Simulation summary

Crystal  Space group  Case  Functional  Result  lab value
Ga$_9$Co$_2$Sc$_3$  #71  -  r²SCAN  formation energy per atom -0.48 eV/atom  -
Co$_2$Sc$_3$  #148  -  r²SCAN  formation energy per atom -0.12 eV/atom  -
AlCdCuTe$_3$  #8  -  r²SCAN+rVV10  shear modulus of elasticity 21 GPa; elastic modulus 56 GPa  -
rock-salt BaO  #225  -  r²SCAN  ρ 5.97 g/cm3; ΔE vs. competing phases -514 meV atom⁻¹; cohesion energy 5.19 eV/atom  density 5.992 g/cm³ (cubic, single crystal, 298 K), cohesive energy 5.09 eV per atom
zinc-blende SiC  -  -  r²SCAN  total magnetic moment per atom 0.00 μB/atom  -
rock-salt ThN  Fm-3m  -  r²SCAN  critical tensile strain ε$_c$ at peak stress 16 %; [100] ideal tensile strength 19.9 GPa  -
Cu2TeS  Pca21  (111) surface  r²SCAN  surface energy 0.30 J m-2  -
MgMoO4  P-1  -  r²SCAN  total magnetic moment per atom 0.00 μB/atom  -